Calculated properties

At the r2SCAN+rVV10 level, interstitial Li in Mg2TeSe in R3m shows a volume change on inserting one Li atom of 10.9 Å3 and a Li-induced change in net cell magnetic moment (one atom added) of 0.00 Bohr magnetons.